compound  space group  case  functional  energy of adsorption Ead of H bound to an anion [eV]
Na4MoO5(001) surface  #2  -  DFT (r2SCAN)  -0.11
CoVO4(011) surface  #63  on: anion  r²SCAN+U  -1.71
CuNbO4(100) surface  #13  on: anion  DFT (r2SCAN)  -1.93
Ca8AlV3O16(001) surface  #2  on: anion  r²SCAN+U  -0.79